Computed values

| Crystal | Case | Functional | Remark | Result |
|---|---|---|---|---|
| third transition state in the aqueous cleavage of the Si-N bond of Si(OSiH3)(NH2)2-NHSiH3 (a cluster model of silicon oxynitride) by acid hydrolysis with H3O⁺ | 3 further explicit waters, etchant at 1 mol/L, associative path; at this point: 2 H transfers | B3LYP-D4/C-PCM | - | silicon–nitrogen separation along the bond to the leaving group 1.729 Å; abs(ν_imag) 644 cm^-1 |
| first intermediate in the aqueous cleavage of the Si-N bond of SiF-NH at a corner of the cage Si4(NH)6, whose other corners bear H (a cluster model of silicon nitride) by OH⁻ | 3 further explicit waters, etchant at 1 mol/L, associative path; at this point: adduct | B3LYP-D4/C-PCM | - | silicon–nitrogen separation along the bond to the leaving group 1.786 Å; d(Si–O) of the new bond 1.686 Å; ∠(new ligand–central atom–leaving group) 124 degrees |
| first intermediate in the aqueous cleavage of the Si-N bond of Si(NHSiH3)(NH2)2-NHSiH3 (a cluster model of silicon nitride) by HF with H3O⁺ | 3 further explicit waters, etchant at 1 mol/L, its parts already together, associative path; at this point: adduct | B3LYP-D4/C-PCM | - | silicon–nitrogen separation along the bond to the leaving group 1.718 Å; d(Si–F) of the new bond 1.717 Å; ∠(new ligand–central atom–leaving group) 91 degrees |
| intermediate in the aqueous cleavage of the Si-N bond of Si(OH)3-NHCH3 (a cluster model of SiCN) by acid hydrolysis with H3O⁺ | 3 further explicit waters, etchant at 1 mol/L, associative path; at this point: adduct | B3LYP-D4/C-PCM | - | silicon–nitrogen separation along the bond to the leaving group 1.928 Å |
| second transition state in the aqueous cleavage of the Si-N bond of Si(NH2)3-NHSiH3 (a cluster model of silicon nitride) by H3PO4 with H3O⁺ | 3 further explicit waters, etchant at 1 mol/L, its parts already together, associative path; at this point: H transfer | B3LYP-D4/C-PCM | - | silicon–nitrogen separation along the bond to the leaving group 1.712 Å; abs(ν_imag) 824 cm^-1 |
| the fourth transition state in the aqueous cleavage of the Si-N bond of Si(NH2)3-NHBH2 (a cluster model of SiBN) by HF with H3O⁺ | 3 further explicit waters, etchant at 1 mol/L, its parts already together, associative path; at this point: Si-F forms | B3LYP-D4/C-PCM | - | silicon–nitrogen separation along the bond to the leaving group 1.745 Å; abs(ν_imag) 118 cm^-1; r(Si–F, forming) 2.667 Å; entering group–reaction centre–leaving group angle 168 degrees |
| first intermediate in the aqueous cleavage of the Si-N bond of Si(OH)3-NH2 (a cluster model of silicon nitride) by F⁻ | 2 further explicit waters, etchant at 1 mol/L, associative path; at this point: adduct | B3LYP-D4/C-PCM | - | silicon–nitrogen separation along the bond to the leaving group 1.754 Å; d(Si–F) of the new bond 1.773 Å; ∠(new ligand–central atom–leaving group) 88 degrees |
| gas-phase reaction Si(CH3)2(N(CH3)2)2 + SiH(OSiH3)3 → SiH(CH3)2(N(CH3)2) + Si(OSiH3)3(N(CH3)2) | second reactant: a molecular model of a hydride; surface modeled: silica | ωB97X-D3(BJ) | - | length of the first reactant's silicon–nitrogen bond undergoing reaction 1.73 Å; Mayer bond order in reactant 1 of the Si–N bond involved in the reaction 1.09; Hirshfeld charge of Si in the first reactant 0.43 e; Si–H bond length (reacting bond, second reactant) 1.47 Å; Mayer bond order of the second reactant's reacting silicon–hydrogen bond 0.97; Hirshfeld stockholder charge on the Si atom where the second reactant reacts 0.56 e |
| fourth intermediate in the aqueous cleavage of the Si-N bond of Si(NH2)2(OH)-NHSiH3 (a cluster model of silicon nitride) by HF with HCl | 3 further explicit waters, etchant at 1 mol/L, its parts already together, associative path; at this point: adduct | B3LYP-D4/C-PCM | - | silicon–nitrogen separation along the bond to the leaving group 1.954 Å; d(Si–F) of the new bond 1.711 Å; ∠(new ligand–central atom–leaving group) 88 degrees |
| first intermediate in the aqueous cleavage of the Si-N bond of Si(NH2)3-NH2 (a cluster model of silicon nitride) by two HF | 3 further explicit waters, etchant at 1 mol/L, its parts already together, associative path; at this point: adduct | B3LYP-D4/C-PCM | - | silicon–nitrogen separation along the bond to the leaving group 2.009 Å; d(Si–F) of the new bond 1.746 Å; ∠(new ligand–central atom–leaving group) 179 degrees |
| reactant complex of the gas-phase reaction Si(CH3)3(NHSi(CH3)3) + Si(O)(OSiH3)2 → Si(CH3)3(NHSi(OSiH3)2(OSi(CH3)3)) | singlet; second reactant: a molecular model of a silanone, which is an Si=O; surface modeled: silica | ωB97X-D3(BJ) | - | length of the Si–N bond that is cleaved in the reaction 1.85 Å; Si–N Mayer BO (bond cleaved in the reaction) 0.79; distance between the Si and O atoms that become bonded in the reaction 3.06 Å; MBO(Si–O) for the bond formed during the reaction 0.06; distance between the Si and N atoms that become bonded in the reaction 1.88 Å; MBO(Si–N) for the bond formed during the reaction 0.73 |
| the third intermediate in the aqueous cleavage of the Si-N bond of Si(NH2)F2-NH2 (a cluster model of silicon nitride) by water | 3 further explicit waters, in pure water, associative path; at this point: adduct | B3LYP-D4/C-PCM | - | silicon–nitrogen separation along the bond to the leaving group 1.953 Å; d(Si–O) of the new bond 1.676 Å; ∠(new ligand–central atom–leaving group) 86 degrees |
| third transition state for cleavage of the Si–N bond in the SiCN cluster model Si(OH)3-NHSi(CH3)3 by OH⁻ in aqueous solution | 3 further explicit waters, etchant at 1 mol/L, associative path; at this point: Si-N breaks and H transfer | B3LYP-D4/C-PCM | - | silicon–nitrogen separation along the bond to the leaving group 2.468 Å; abs(ν_imag) 130 cm^-1 |
| second transition state in the aqueous cleavage of the Si-N bond of SiF3-NHSiH3 (a cluster model of silicon nitride) by HF with acetic acid | 3 further explicit waters, etchant at 1 mol/L, its parts already together, associative path; at this point: 2 H transfers | B3LYP-D4/C-PCM | - | silicon–nitrogen separation along the bond to the leaving group 1.773 Å; abs(ν_imag) 916 cm^-1 |
| intermediate IM1 of aqueous-phase Si-N bond hydrolysis facilitated by H3PO4 in the Si3N4 model cluster Si(NHSiH3)2F-NHSiH3 | 3 further explicit waters, etchant at 1 mol/L, associative path; at this point: adduct | B3LYP-D4/C-PCM | - | silicon–nitrogen separation along the bond to the leaving group 1.762 Å; d(Si–O) of the new bond 1.908 Å; ∠(new ligand–central atom–leaving group) 87 degrees |
| third transition state in the aqueous cleavage of the Si-N bond of Si(NHSiH3)(NH2)2-NHSiH3 (a cluster model of silicon nitride) by HF with H3O⁺ | 3 further explicit waters, etchant at 1 mol/L, its parts already together, associative path; at this point: H transfer | B3LYP-D4/C-PCM | - | silicon–nitrogen separation along the bond to the leaving group 1.819 Å; abs(ν_imag) 474 cm^-1 |
| gas-phase reaction SiCl(CH3)3 + cyclo[NHSiH2NHSiH2] → Si(CH3)3(NHSiH2NHSiH2Cl) | second reactant: a molecular model of a silazane ring of two Si; surface modeled: silicon nitride | ωB97X-D3(BJ) | a structure keeps a stray imaginary mode | Si–N bond length (reacting bond, second reactant) 1.73 Å; Mayer bond order of the second reactant's reacting silicon–nitrogen bond 1.05; Hirshfeld stockholder charge on the Si atom where the second reactant reacts 0.42 e |
| initial intermediate in the scission of the Si-N bond of Si(NH2)F2-NHSiH3, a molecular model of silicon nitride, by H3PO4(aq) | 3 further explicit waters, etchant at 1 mol/L, associative path; at this point: adduct | B3LYP-D4/C-PCM | - | silicon–nitrogen separation along the bond to the leaving group 1.708 Å; d(Si–O) of the new bond 1.681 Å; ∠(new ligand–central atom–leaving group) 124 degrees |
| the first intermediate in the aqueous cleavage of the Si-N bond of Si(NHSiH3)(OH)2-NHSiH3 (a cluster model of silicon nitride) by acid hydrolysis with H3O⁺ | 3 further explicit waters, etchant at 1 mol/L, associative path; at this point: adduct | B3LYP-D4/C-PCM | - | silicon–nitrogen separation along the bond to the leaving group 1.736 Å |
| gaseous Si(NMe2)2(OiPr)⁺ | singlet, cation of: bis(dimethylamido)(isopropoxo)silicon | ωB97X-D3(BJ) | - | center-to-ligand Si-N separation 1.647 Å; Si–O interatomic distance 1.573 Å; ∠N–Si–N 122 degrees; min ∠N-Si-O 116 degrees; largest nitrogen–silicon–oxygen bond angle 122 degrees |
| third transition state in the aqueous cleavage of the Si-N bond of Si(NH2)2-NH in the ring Si(NH2)2NH(SiH2NH)2 (a cluster model of silicon nitride) by water (helped by H3PO4) | 3 further explicit waters, etchant at 1 mol/L, associative path; at this point: H transfer | B3LYP-D4/C-PCM | - | silicon–nitrogen separation along the bond to the leaving group 1.805 Å; abs(ν_imag) 761 cm^-1 |
| intermediate in the aqueous cleavage of the Si-N bond of Si(OH)3-N(SiH3)2 (a cluster model of silicon nitride) by HF with H3O⁺ | 3 further explicit waters, etchant at 1 mol/L, its parts already together, associative path; at this point: adduct | B3LYP-D4/C-PCM | - | silicon–nitrogen separation along the bond to the leaving group 2.011 Å; d(Si–F) of the new bond 1.694 Å; ∠(new ligand–central atom–leaving group) 179 degrees |
| first intermediate in the aqueous cleavage of the Si-N bond of Si(NH2)3-N(SiH3)2 (a cluster model of silicon nitride) by H3PO4 with H3O⁺ | 3 further explicit waters, etchant at 1 mol/L, its parts already together, associative path; at this point: adduct | B3LYP-D4/C-PCM | - | silicon–nitrogen separation along the bond to the leaving group 1.744 Å; d(Si–O) of the new bond 1.681 Å; ∠(new ligand–central atom–leaving group) 110 degrees |
| second transition structure in the reaction where HF cleaves the Si–N bond of Si(NH2)3–NHSiH3 (a molecular model of silicon nitride) in water | 3 further explicit waters, etchant at 1 mol/L, associative path; at this point: H transfer | B3LYP-D4/C-PCM | - | silicon–nitrogen separation along the bond to the leaving group 1.851 Å; abs(ν_imag) 276 cm^-1 |
| third transition state in the aqueous cleavage of the Si-N bond of Si(NH2)3-NHSiH3 (a cluster model of silicon nitride) by F⁻ with NH4⁺ | 3 further explicit waters, etchant at 1 mol/L, its parts already together, associative path; at this point: Si-N breaks | B3LYP-D4/C-PCM | - | silicon–nitrogen separation along the bond to the leaving group 2.558 Å; abs(ν_imag) 94 cm^-1 |
| gaseous Si(NMe2)2(OMe) | name: bis(dimethylamido)(methoxo)silicon | ωB97X-D3(BJ) | - | center-to-ligand Si-N separation 1.720 Å; Si–O interatomic distance 1.662 Å; ∠N–Si–N 109 degrees; min ∠N-Si-O 103 degrees; largest nitrogen–silicon–oxygen bond angle 114 degrees |
| third intermediate in the aqueous cleavage of the Si-N bond of Si(NH2)2-NH in the ring Si(NH2)2NH(SiH2NH)2 (a cluster model of silicon nitride) by HF2⁻ | 3 further explicit waters, etchant at 1 mol/L, associative path; at this point: adduct | B3LYP-D4/C-PCM | - | silicon–nitrogen separation along the bond to the leaving group 2.056 Å; d(Si–F) of the new bond 1.726 Å; ∠(new ligand–central atom–leaving group) 176 degrees |
| second transition state in the aqueous cleavage of the Si-N bond of Si(NH2)2F-NHSiH3 (a cluster model of silicon nitride) by acid hydrolysis with H3O⁺ | no further explicit waters, etchant at 1 mol/L, associative path; at this point: H transfer | B3LYP-D4/C-PCM | - | silicon–nitrogen separation along the bond to the leaving group 1.899 Å; abs(ν_imag) 1605 cm^-1 |
| the first transition state in the aqueous cleavage of the Si-N bond of Si(NH2)3-NHSiH3 (a cluster model of silicon nitride) by H2O2 (keeping its O-O bond) | 3 further explicit waters, etchant at 1 mol/L, associative path; at this point: Si-O forms | B3LYP-D4/C-PCM | - | silicon–nitrogen separation along the bond to the leaving group 1.709 Å; abs(ν_imag) 54 cm^-1; r(Si–O, forming) 2.656 Å; entering group–reaction centre–leaving group angle 76 degrees |
| the second transition state in the aqueous cleavage of the Si-N bond of Si(OPO(OH)2)(OH)2-NHSiH3 (a cluster model of nitride in phosphoric acid) by H3PO4 | 3 further explicit waters, etchant at 1 mol/L, associative path; at this point: Si-N breaks | B3LYP-D4/C-PCM | - | silicon–nitrogen separation along the bond to the leaving group 2.578 Å; abs(ν_imag) 119 cm^-1 |
| second intermediate in the aqueous cleavage of the Si-N bond of Si(NH2)-NH at a corner of the cage Si4(NH)6, whose other corners bear H (a cluster model of silicon nitride) by HF2⁻ | 3 further explicit waters, etchant at 1 mol/L, associative path; at this point: adduct | B3LYP-D4/C-PCM | - | silicon–nitrogen separation along the bond to the leaving group 2.124 Å; d(Si–F) of the new bond 1.718 Å; ∠(new ligand–central atom–leaving group) 174 degrees |
| the second intermediate in the aqueous cleavage of the Si-N bond of Si(NHSiH3)3-NH2 (a cluster model of silicon nitride) by water (helped by acetic acid) | 3 further explicit waters, etchant at 1 mol/L, associative path; at this point: adduct | B3LYP-D4/C-PCM | - | silicon–nitrogen separation along the bond to the leaving group 2.130 Å; d(Si–O) of the new bond 1.683 Å; ∠(new ligand–central atom–leaving group) 86 degrees |